First-principles data

At the r²SCAN+rVV10 level, CeCmBr6 [Amm2] shows a total magnetization of 0.00 μB per formula unit.
At the DFT (r2SCAN) level, Ba2CmSbO6 [R-3] shows a total magnetization of 0.00 μB per formula unit.
According to DFT (r2SCAN), EuCm3(PO4)4 [Cm] has a total magnetization of 13 μB per formula unit and a net magnetization of 0.49 T.
According to r²SCAN+rVV10, CmH2I [R-3m] has a total magnetization of 0.00 μB per formula unit.
At the r²SCAN+U level, Sr2Mn2CmO7 [I4mm] shows a total magnetization of 0.00 μB per formula unit and a DOS spin polarization at EF of 100 %.
At the r²SCAN+rVV10 level, BaAgCmSe3 [Cmcm] shows a total magnetization of 0.00 μB per formula unit.
At the DFT (r2SCAN) level, CmIr3P [I4mm] shows a total magnetization of 6.75 μB per formula unit, a net magnetization of 0.93 T and a DOS spin polarization at EF of 36 %.
At the DFT (r2SCAN) level, CmP3O9·3H2O [P-6] shows a total magnetization of 7 μB per formula unit and a net magnetization of 0.35 T.
According to DFT (r2SCAN), Ba2Cu2Cm2Ti2O11 [P4/mmm] has a total magnetization of 0.00 μB per formula unit.
At the r²SCAN+rVV10 level, CmH2Br [R-3m] shows a total magnetization of 0.00 μB per formula unit.
According to DFT (r2SCAN), LiCmTi2O6 [Pmc2_1] has a total magnetization of 0.00 μB per formula unit.
According to DFT (r2SCAN), EuCm3V4O16 [C222] has a total magnetization of 13 μB per formula unit and a net magnetization of 0.45 T.
According to r²SCAN+rVV10, Cm2(C2O4)3·6H2O [P-1] has a total magnetization of 0.00 μB per formula unit.
According to DFT (r2SCAN), MnCmOTe2 [C2/m] has a total magnetization of 4.12 μB per formula unit, a net magnetization of 0.42 T and a DOS spin polarization at EF of 68 %.
At the DFT (r2SCAN) level, LiCmSe2 [I4_1/amd] shows a total magnetization of 0.00 μB per formula unit.
According to r²SCAN+rVV10, PbCm2Br2 [P-3m1] has a total magnetization of 0.00 μB per formula unit.
According to DFT (r2SCAN), La4CmN5 [I4] has a total magnetization of 0.00 μB per formula unit.
According to DFT (r2SCAN), CmSiO4 [I4_1/amd] has a total magnetization of 6 μB per formula unit, a net magnetization of 0.91 T and a DOS spin polarization at EF of 100 %.
According to DFT (r2SCAN), Ba6CmO8 [Fm-3m] has a total magnetization of 6 μB per formula unit and a net magnetization of 0.22 T.
At the r²SCAN+rVV10 level, CmTeI [Pmmn] shows a total magnetization of 0.00 μB per formula unit.
At the DFT (r2SCAN) level, Y6CmO12 [R-3] shows a total magnetization of 4 μB per formula unit and a net magnetization of 0.18 T.
According to DFT (r2SCAN), CmMoO4Cl [Pc] has a total magnetization of 0.00 μB per formula unit.
According to r²SCAN+rVV10, Cs2NaCmBr6 [Fm-3m] has a total magnetization of 7 μB per formula unit and a net magnetization of 0.23 T.
According to DFT (r2SCAN), RbCm(SO4)2 [P2/c] has a total magnetization of 0.00 μB per formula unit.